First-principles data

formula & space group & system & method & remark & result & measured \\
\hline
NbIO2F4 & C2 & - & r2SCAN+D4 & - & cell volume per atom 15.9 Å³ per atom & - \\
AuRbO$_2$ & Cmcm, No. 63 & - & HSE06 & - & formation energy per atom -0.73 eV/atom & - \\
AlRb$_3$Cl$_6$ & Fm-3m, No. 225 & - & r2SCAN+rVV10 & - & cell volume per atom 30.2 Å³ per atom & - \\
Ru$_2$MgY$_2$ & I4/mmm, No. 139 & - & r²SCAN & - & average interband ε$_2$ from 800 to 2500 nm 25.6; spectrally averaged (700–1350 nm) volume-normalised absorption of a small nanosphere in water 6.7 μm² per μm³; spectrally averaged (400–700 nm) volume-normalised absorption of a small nanosphere in water 17.4 μm² per μm³ & - \\
RaLiCl$_3$ & Pm-3m, No. 221 & - & r2SCAN+rVV10 & - & formation energy per atom -2.63 eV/atom & - \\
indium phosphide & - & temperature: 300, bands: hse06, carriers: electrons, doping: 19 & AMSET (r2SCAN's bands fitted to HSE06's, with spin-orbit coupling) & - & n-type Seebeck coefficient S (10¹⁹ cm⁻³, 300 K, AMSET) -70 μV/K; n-type PF_max at 300 K calculated with AMSET 9.3 μW/(cm K²); peak dimensionless figure of merit for electron carriers at 300 K with an assumed phonon thermal conductivity κ$_{ph}$ 0.22 & - \\
Li2CoRhO4 & Pmc21 & - & r2SCAN+U & - & formation energy per atom -1.55 eV/atom & - \\
AgSeS & Pmn2$_1$, No. 31 & - & r²SCAN & - & current spin polarization (I$_{maj}$ − I$_{min}$)/(I$_{maj}$ + I$_{min}$) 0.0 % & - \\
BiCaNa & Pnma, No. 62 & - & HSE06+D3 & - & theoretical E$_{gap}$ 1.09 eV & - \\
AlTc$_2$ & I4/mmm, No. 139 & - & r²SCAN & - & crystallographic density D$_x$ 8.87 g/cm3; energy relative to the most stable decomposition products -112 meV/atom; cohesive energy per atom 5.83 eV/atom; density of states at the Fermi energy 0.57 per eV per atom & density = 8.895 g/cm³ (X-ray) \\
RbTe & P-62m, No. 189 & - & r²SCAN & - & theoretical E$_P$ at the smallest direct gap 0.05 eV & - \\
gallium nitride & - & - & r²SCAN & - & largest squared coupling factor for thickness-extensional (TE) vibration of a plate 1.5 %; maximum longitudinal piezoelectric strain coefficient d 2.5 pC/N; maximum longitudinal piezoelectric constant e$_{33}$ 0.75 C/m2; peak longitudinal piezo voltage constant g 25.9 mV m/N; hydrostatic piezoelectric charge coefficient 0.1 pC/N; maximum shear piezoelectric coefficient over all crystal orientations 3.6 pC/N & - \\
rubidium hexafluorobismuthate & R-3, No. 148 & - & r²SCAN & - & crystallographic density D$_x$ 5.07 g/cm3; energy relative to the most stable decomposition products -88 meV/atom; cohesive energy per atom 3.44 eV/atom & - \\
Al$_3$ScO$_3$N$_2$ & P6$_3$mc, No. 186 & - & r²SCAN & - & crystallographic density D$_x$ 3.59 g/cm3; energy relative to the most stable decomposition products 34 meV/atom; cohesive energy per atom 6.34 eV/atom & - \\
HfSeS$_2$ & Pm, No. 6 & - & r2SCAN with spin-orbit coupling & - & r2SCAN+SOC band gap 0.53 eV & - \\
Ca3In2As4 & Pnnm & - & r2SCAN+rVV10 & - & mean effective mass m* of the heavier charge carrier 0.28 m_0 & - \\
Cs$_2$TeI$_4$ & P4/mmm, No. 123 & gap: HSE06, wavelength: 589, thickness: 500 & an independent-particle absorption spectrum (r2SCAN+rVV10, shifted to HSE06's gap) & - & theoretical offset of the absorption edge above E$_g$ 1.29 eV; polarization anisotropy of the absorption onset 2.02 eV; linear absorption coefficient at a wavelength of 589 nm 0.00 per μm; theoretical maximum solar cell efficiency for a film 500 nm thick 1.6 %; n(589 nm) 2.28; 589 nm birefringence 0.736 & - \\
magnesium scandium sulfide & P-3m1, No. 164 & - & r²SCAN & - & formation energy per atom -1.99 eV/atom & - \\
YBF & R-3m, No. 166 & - & r2SCAN+rVV10, from the optical spectrum & - & conduction-electron plasma energy 1.93 eV & - \\
AgHgScI6 & P312 & - & r2SCAN+rVV10 & - & electron DOS mass 1.58 m_0; lightest principal electron mass 0.83 m_0; largest principal value of the conduction-band effective mass tensor 0.93 m_0; CB to CB+1 separation ΔE at the CBM k-point 0.92 eV; hole density-of-states effective mass 4.26 m_0; smallest principal effective mass of holes 1.17 m_0 & - \\
Cs3NiH4F & P4/mmm & - & r2SCAN+rVV10 & - & magnetic moment per atom 0.00 Bohr magnetons per atom & - \\
MgAl2Ge2O8 & Cmce & - & r²SCAN & - & cell volume per atom 9.9 Å³ per atom & - \\
Pt2Ge & I4/mmm & wavelength: 800, thickness: 10 & PBEsol, for the best-conducting or the mean polarisation & above a zero of ε1 at 3.22 eV that is too damped to count & lowest plasmon energy ħω_p (highest-conductivity or averaged polarization) 19.58 eV & - \\
SnF4 & R3m & - & HSE06 & - & theoretical E$_{gap}$ 4.68 eV & - \\